crystal  symmetry  system  method  surface formation energy [J/m²]
Li2Ta4O11  R-3c  (10-17) surface  r2SCAN  1.16
Y2Ni  Pnma  (010) surface, no spin  r2SCAN  1.04